{"formula": "Y3CoGa3", "sg": "C2/m", "xc": "r²SCAN", "dNN(Co–Ga) [angstrom]": 2.44, "Ga–Ga nearest-neighbor distance [angstrom]": 2.59, "dNN(Y–Ga) [angstrom]": 2.96}
{"formula": "Li₃Cd₂RuO₆", "sg": "C2/m", "xc": "r²SCAN", "dNN(Ru–O) [angstrom]": 1.97, "dNN(Li–O) [angstrom]": 2.00, "dNN(Cd–O) [angstrom]": 2.31}
{"formula": "TcI₄", "sg": "P2/c", "xc": "r²SCAN+rVV10", "dNN(Tc–I) [angstrom]": 2.63}
{"formula": "BiCu(PO₄)₂", "sg": "P2₁/m", "xc": "r²SCAN+U", "dNN(P–O) [angstrom]": 1.51, "dNN(Cu–O) [angstrom]": 1.88, "dNN(Bi–O) [angstrom]": 2.18}
{"formula": "ZrCo₂Al₅", "sg": "I4/mmm", "xc": "r²SCAN", "dNN(Co–Al) [angstrom]": 2.38, "dNN(Zr–Al) [angstrom]": 2.80}
{"formula": "Y₂Sc₃Cu₂", "sg": "C2/m", "xc": "r²SCAN", "dNN(Sc–Cu) [angstrom]": 2.71, "dNN(Y–Cu) [angstrom]": 2.94}
{"formula": "RbU(PO4)2", "sg": "P-3m1", "xc": "r²SCAN+U", "dNN(P–O) [angstrom]": 1.48, "dNN(U–O) [angstrom]": 2.14, "dNN(Rb–O) [angstrom]": 3.24}
{"formula": "In2GeS", "sg": "I-42d", "xc": "r²SCAN+rVV10", "dNN(In–Ge) [angstrom]": 2.59, "dNN(In–S) [angstrom]": 2.64}
{"formula": "BaAgCrSe₃", "sg": "P2₁/m", "xc": "r²SCAN", "dNN(Cr–Se) [angstrom]": 2.50, "dNN(Ag–Se) [angstrom]": 2.60, "dNN(Ba–Se) [angstrom]": 3.27}
{"formula": "Y₂RuRh", "sg": "P4/mmm", "xc": "r²SCAN", "dNN(Y–Ru) [angstrom]": 2.93, "dNN(Y–Rh) [angstrom]": 2.96}
{"formula": "Bi(SeO3)Cl", "sg": "P212121", "xc": "r²SCAN", "dNN(Se–O) [angstrom]": 1.71, "dNN(Bi–O) [angstrom]": 2.18, "dNN(Bi–Cl) [angstrom]": 2.72}
{"formula": "Hf₉InSn₂", "sg": "P4/mmm", "xc": "r²SCAN", "dNN(Hf–Sn) [angstrom]": 3.11, "Hf–Hf nearest-neighbor distance [angstrom]": 3.12, "dNN(Hf–In) [angstrom]": 3.12}
{"formula": "Hf₄VSn", "sg": "C2/c", "xc": "r²SCAN", "dNN(Hf–V) [angstrom]": 2.72, "dNN(Hf–Sn) [angstrom]": 2.96}
{"formula": "Li₄GaIrO₆", "sg": "C2", "xc": "r²SCAN", "dNN(Ir–O) [angstrom]": 1.94, "dNN(Ga–O) [angstrom]": 1.98, "dNN(Li–O) [angstrom]": 2.03}
{"formula": "SrSe₃", "sg": "P4̄2₁m", "xc": "r²SCAN+rVV10", "Se–Se nearest-neighbor distance [angstrom]": 2.39, "dNN(Sr–Se) [angstrom]": 3.24}
{"formula": "Na₂CdSi₂S₆", "sg": "Cc", "xc": "r²SCAN", "dNN(Si–S) [angstrom]": 2.07, "dNN(Cd–S) [angstrom]": 2.53, "dNN(Na–S) [angstrom]": 2.81}
{"formula": "SrYAgS₃", "sg": "Pnma", "xc": "r²SCAN", "dNN(Ag–S) [angstrom]": 2.52, "dNN(Y–S) [angstrom]": 2.72, "dNN(Sr–S) [angstrom]": 3.00}
{"formula": "Y₂Ni₄AsP₃", "sg": "P4̄m2", "xc": "r²SCAN", "dNN(Ni–P) [angstrom]": 2.25, "dNN(Ni–As) [angstrom]": 2.30, "dNN(Y–Ni) [angstrom]": 3.00}
{"formula": "BiCm₃Sn₄O₁₄", "sg": "R3̄m", "xc": "r²SCAN", "dNN(Sn–O) [angstrom]": 2.06, "Cm–O nearest-neighbor distance [angstrom]": 2.29, "dNN(Bi–O) [angstrom]": 2.30}
{"formula": "KPaTiO₅", "sg": "C2/c", "xc": "r²SCAN", "dNN(Ti–O) [angstrom]": 1.82, "dNN(Pa–O) [angstrom]": 2.12, "dNN(K–O) [angstrom]": 2.61}
{"formula": "BaCu₂F₆", "sg": "C2/m", "xc": "r²SCAN+U", "dNN(Cu–F) [angstrom]": 1.90, "dNN(Ba–F) [angstrom]": 2.60}
{"formula": "Rb2KCeCl6", "sg": "P21/c", "xc": "r²SCAN+U", "dNN(Ce–Cl) [angstrom]": 2.76, "dNN(K–Cl) [angstrom]": 3.08, "dNN(Rb–Cl) [angstrom]": 3.29}
{"formula": "Ti₂V₂Ru", "sg": "I4/mmm", "xc": "r²SCAN", "V–V nearest-neighbor distance [angstrom]": 2.63, "dNN(Ti–Ru) [angstrom]": 2.66}
{"formula": "Sc2FeCu", "sg": "Fm-3m", "xc": "r²SCAN", "dNN(Sc–Cu) [angstrom]": 2.77, "dNN(Sc–Fe) [angstrom]": 2.77}